Computed values

MgHgTe2 (P3m1), at 2 GPa
functional: r2SCAN
remark: without LO-TO splitting
maximum zone-center phonon frequency (no LO-TO splitting): 262 cm-1

SrCaNI (R3m, no. 160)
functional: PET-MAD-S 1.6 (machine-learned potential)
remark: without LO-TO splitting
maximum zone-center phonon frequency (no LO-TO splitting): 371 cm-1

Zr₃Zn (Pm3̄n, no. 223)
functional: PET-OMAD-S (machine-learned potential)
remark: without LO-TO splitting
maximum zone-center phonon frequency (no LO-TO splitting): 206 cm-1

Ti₃MoIr₂ (Cmmm, no. 65), +1% biaxial strain in the (001) plane, other dimensions held
functional: r2SCAN
remark: without LO-TO splitting
maximum zone-center phonon frequency (no LO-TO splitting): 285 cm-1

ordered Hf₀.₅Zr₀.₅O₂ (Pmn2₁, no. 31), -3% uniaxial strain along [100]
functional: r2SCAN
remark: without LO-TO splitting
maximum zone-center phonon frequency (no LO-TO splitting): 707 cm-1

ordered W₀.₅Mo₀.₅Pt₂ (P4/mmm, no. 123)
functional: SevenNet-l3i5 (machine-learned potential)
remark: without LO-TO splitting
maximum zone-center phonon frequency (no LO-TO splitting): 211 cm-1

Pd4Ni (I4/mmm), -1% uniaxial strain along [110]
functional: MACE-MPA-0 (machine-learned potential)
remark: without LO-TO splitting
maximum zone-center phonon frequency (no LO-TO splitting): 221 cm-1

PtPd₂Cd (P4/mmm, no. 123)
functional: PBEsol
remark: without LO-TO splitting
maximum zone-center phonon frequency (no LO-TO splitting): 207 cm-1

Mn₃Pb (Cmcm, no. 63)
functional: r2SCAN
remark: doubtful; without LO-TO splitting
maximum zone-center phonon frequency (no LO-TO splitting): 209 cm-1

BeO₂ (Pa3̄, no. 205)
functional: r2SCAN
remark: without LO-TO splitting
maximum zone-center phonon frequency (no LO-TO splitting): 958 cm-1

Ca₂MgBiAs (Cmc2₁, no. 36)
functional: PBEsol
remark: without LO-TO splitting
maximum zone-center phonon frequency (no LO-TO splitting): 278 cm-1

In₅Al₂Sb₇ (R3m, no. 160)
functional: PBEsol
remark: without LO-TO splitting
maximum zone-center phonon frequency (no LO-TO splitting): 308 cm-1

MgGa₂HfO₆ (R3, no. 146), -2.4% uniaxial strain along [11-20]
functional: r2SCAN
remark: without LO-TO splitting
maximum zone-center phonon frequency (no LO-TO splitting): 700 cm-1

Ga₄Al₂N₄SbP (Cm, no. 8), +1.5% biaxial strain in the (100) plane
functional: PET-OMat-S (machine-learned potential)
remark: without LO-TO splitting
maximum zone-center phonon frequency (no LO-TO splitting): 612 cm-1

BeCd₂HgSe₄ (Pmm2, no. 25)
functional: r2SCAN
remark: without LO-TO splitting
maximum zone-center phonon frequency (no LO-TO splitting): 464 cm-1

Ti₂Sn (P6₃/mmc, no. 194), +3% biaxial strain in the (0001) plane, other dimensions held
functional: HSE06
remark: without LO-TO splitting
maximum zone-center phonon frequency (no LO-TO splitting): 291 cm-1

BaCaSe2 (P63/mmc)
functional: MACE-MPA-0+D3(BJ) (machine-learned potential)
remark: without LO-TO splitting
maximum zone-center phonon frequency (no LO-TO splitting): 226 cm-1

HfZr2C3 (P3m1), -1.6% biaxial strain in the (0001) plane
functional: r2SCAN
remark: without LO-TO splitting
maximum zone-center phonon frequency (no LO-TO splitting): 688 cm-1

ordered Sc₀.₂₅In₀.₂₅Al₀.₅N (P4̄m2, no. 115), +1.2% biaxial strain in the (100) plane
functional: PBEsol
remark: without LO-TO splitting
maximum zone-center phonon frequency (no LO-TO splitting): 725 cm-1

Pb₂CdSnTe₄ (P4mm, no. 99), -0.8% biaxial strain in the (110) plane
functional: PBEsol
remark: without LO-TO splitting
maximum zone-center phonon frequency (no LO-TO splitting): 123 cm-1

γ′-TiCo₃, +0.75% biaxial strain in the (001) plane
functional: MACE-MPA-0 (machine-learned potential)
remark: without LO-TO splitting
maximum zone-center phonon frequency (no LO-TO splitting): 281 cm-1

Hg3ZnTe4 (Pm), -1.2% uniaxial strain along [100]
functional: PET-MAD-S 1.6+D3(BJ) (machine-learned potential)
remark: without LO-TO splitting
maximum zone-center phonon frequency (no LO-TO splitting): 180 cm-1

ordered AgIn₀.₅Ga₀.₅O₂ (P6̄m2, no. 187)
functional: PET-MAD-S 1.6 (machine-learned potential)
remark: without LO-TO splitting
maximum zone-center phonon frequency (no LO-TO splitting): 657 cm-1

SnGeO4 (I-4m2), at 5 GPa
functional: r2SCAN
remark: without LO-TO splitting
maximum zone-center phonon frequency (no LO-TO splitting): 850 cm-1